Calculated properties

At the transition-state theory on optB88-vdW//r²SCAN+rVV10 level, the reaction O-H* + Hf(MeCp)2Me2 → O-Hf(MeCp)2Me* + CH4 (Hf(MeCp)2Me2 = dimethylbis(methylcyclopentadienyl)hafnium) at a full inhibitor layer of bis(dimethylamino)dimethylsilane (bound by SiMe2(NMe2)2 + H* → SiC4H12N* + C2H7N; 2.1 per nm²) on amorphous SiO2 with 4.1 OH per nm² (1.45 nm² cell, gas at 10 Pa) (remark: not checked against measurements; one patch of a glass that a learned potential made; the slab has a lower form; with estimated vibrations) shows a Arrhenius activation energy of the reaction from the adsorbed state (250 °C) of 1.67 eV, a log10 of the rate constant of the reaction from the adsorbed state in s⁻¹ (250 °C) of -4.7, a log10 of the reverse rate constant in s⁻¹ (250 °C) of -6.3 and a log10 of the reaction probability per collision (250 °C) of -12.4. According to transition-state theory on r²SCAN+rVV10, the reaction N-H* + Ru(EtCp)2 → N-Ru(EtCp)* + EtCpH (Ru(EtCp)2 = bis(ethylcyclopentadienyl)ruthenium) at a full inhibitor layer of pivalic acid (bound by tBuCOOH + NH2* → C5H9O2* + NH3; 3.4 per nm²), less one molecule per cell, on a-Si3N4 slab terminated by NH2 (4.3 nm⁻²) and NH (4.3 nm⁻²) (lateral cell area 1.16 nm², under 10 Pa of gas) (remark: not checked against measurements; a higher saddle may lie on the way; its edge-sharing tetrahedra may be unusually reactive; one patch of a glass that a learned potential made; the slab has a lower form; with estimated vibrations) has a Arrhenius activation energy of the reaction from the adsorbed state (250 °C) of 3.97 eV, a log10 of the prefactor of the reaction from the adsorbed state in s⁻¹ (250 °C) of 12.9, a log10 of the rate constant of the reaction from the adsorbed state in s⁻¹ (250 °C) of -25.3, a log10 of the reverse rate constant in s⁻¹ (250 °C) of 8.7 and a log10 of the reaction probability per collision (250 °C) of -36.5.